{"compound": "PSc3Te", "space_group": "P21/m", "method": "r²SCAN", "Sc 3d orbital occupancy per atom": 2.0, "centroid of the occupied Sc 3d PDOS (E_F = 0) [eV]": -2.04, "P 3p orbital occupancy per atom": 4.1, "centroid of the occupied P 3p PDOS (E_F = 0) [eV]": -3.68, "Te 5s orbital occupancy per atom": 1.7, "centroid of the occupied Te 5s PDOS (E_F = 0) [eV]": -12.69}
{"compound": "Ba3InS4Cl", "space_group": "I4/mcm", "method": "r2SCAN+rVV10", "shear elastic modulus [GPa]": 25.6, "tensile modulus [GPa]": 64.2, "lateral contraction ratio ν": 0.26, "density [g/cm^3]": 4.57, "bulk modulus −V(∂P/∂V) [GPa]": 43.5, "A^U": 0.14}